Simulation summary

Formula, Case, Functional, Remark, Electron affinity [eV]
Br₄CaZn, sheet, PBEsol, -, 3.9
SSe₅Zr₃, sheet, LDA, doubtful, 5.4
MoTe₄W, "sheet, +1.5% in-plane uniaxial strain perpendicular to the shortest lattice vector", PBEsol, -, 3.7
GeTe, sheet, LDA, -, 3.7
Ge₂SeTe, "sheet, +2% uniaxial strain along the shortest lattice vector, other dimensions fixed", LDA, "doubtful: the k-points may have missed a band edge, or a crossing of bands", 3.9
I₂Te₂Y, sheet, BLYP, -, 4.3
PtS₄Zr, "sheet, -0.8% uniaxial strain along the shortest lattice vector", revPBE, -, 5.1
OSn, sheet, r²SCAN, -, 2.3
MgHgCl4, sheet, PW91, -, 5.0
BrTl, "sheet, +1.6% in-plane biaxial strain", HSE06@PBE, -, 2.3
PbS, sheet, PBE, -, 2.8
SSeSn₂, "sheet, +3.2% in-plane uniaxial strain perpendicular to the shortest lattice vector", PBEsol, -, 3.6
Al₂MgS₄, sheet, PBEsol, -, 3.3
GeSb₂Te₄, sheet, WC, doubtful, 4.4
BiSSbTe₂, sheet, LDA, doubtful, 5.1
InGaSe2, sheet, PBEsol, doubtful, 4.4
HfS₂Se₂Ti, "sheet, +2.4% uniaxial strain along the shortest lattice vector, other dimensions fixed", PBEsol+SOC, -, 5.4
Bi₂GeTe₄, sheet, HSE06@PBE, -, 4.0
ClScTe, "sheet, keeping the GaTeCl lattice", r2SCAN+rVV10, -, 5.3
NbReS4, "sheet, +0.8% biaxial strain in its plane", LDA, -, 4.9
S₃Sb₂, "sheet, +1.6% uniaxial strain along the shortest lattice vector", SCAN, -, 5.3
AlAs, sheet, LDA, -, 4.0
Br₂Ni, "sheet, keeping the NiCl₂ lattice", PBE, -, 5.0
GeSe, sheet, PBE, -, 3.4